Simulation summary

Calculations on an oxygen–oxygen defect pair (Oᵢ–Oᵢ) in o-hafnia (Pca2₁) (charge -1, spin 1/2, about C1 symmetry, nucleus: Hf with 7 O at 2.05 to 2.24 Å, 2.05 Å from the atom with the most spin) with DD-PBE0 on HSE06 geometries (remark: this charge is never the stable one; the electron may be partly the host's own) yield a Voronoi spin population of the atom of -0.008 electrons. With r2SCAN on HSE06 geometries, we obtain for chromium at the silicon position (CrSi) in zinc-blende silicon carbide (3C polytype, charge 0, spin 1, about Td symmetry, nucleus: Si with 4 C at 1.89 Å, 4.36 Å from the atom with the most spin, mean of 6 alike) a Voronoi spin population of the atom of 0.000 electrons. Calculations on a gallium–gold defect pair (GaSi–AuSi) in diamond cubic silicon (Fd3̄m) (charge +1, spin 1/2, about Cs symmetry, nucleus: Si with 4 Si at 2.36 Å, 3.78 Å from the atom with the most spin) with HSE06 yield a Voronoi spin population of the atom of 0.021 electrons, a PAW-sphere s spin population of the atom of 0.001 electrons, a p contribution to the site's PAW-sphere spin magnetisation of 0.009 electrons and an integrated d spin density inside the atomic PAW sphere of 0.001 electrons.